Computed values

Cu₆AsN in #225 by SOGGA11 (remark: doubtful: the cell and its end members may not have kept one structure) => mixing enthalpy with respect to Pm3̄m Cu₃N and Pm3̄m Cu₃As 19.25 meV per atom